Computed values

- monoclinic HfO2 [P2_1/c], N–Ca complex (NO–CaHf), charge -2, spin 1/2, on the O site with 4 Hf at a mean 2.20 Å, about C1 symmetry, nucleus: N with 3 Hf at 2.14 to 2.19 Å and 1 Ca at 2.48 Å, part of the defect and with the most spin: PBEsol on HSE06 geometries isotropic hyperfine parameter A_iso of ¹⁴N 14.5 MHz, ¹⁴N anisotropic hyperfine constant b (A∥ = a + 2b) 33.0 MHz, ¹⁴N nuclear quadrupole coupling constant 5.45 MHz, net spin within the atom's Voronoi cell 0.745 electrons
- cubic BN, Fe at an interstitial site (Fe_i), -1 charge state with 1 unpaired e⁻, excluding scattering by free carriers: PBEsol (partly with r²SCAN force constants) + T-matrix and Boltzmann transport (remark: the same calculation in r2SCAN missed its lab check on dopants that give free carriers; the defect's scattering is probably a little low; leaves out scattering by the defect's spin or reorientation; may not be converged in the phonon mesh; from a small supercell, whose images affect the defect strongly; sensitive to a small gap between the defect's levels) lattice thermal conductivity (LTC) with 1 × 10^17 defects/cm^3 at T = 300 K 864 W/m·K, phononic thermal conductivity at 300 K with 1 × 10¹⁸ defects per cubic centimeter 818 W/m·K, lattice thermal conductivity (LTC) with 1 × 10^19 defects/cm^3 at T = 300 K 580 W/m·K, lattice thermal conductivity (LTC) with 1 × 10^20 defects/cm^3 at T = 300 K 212 W/m·K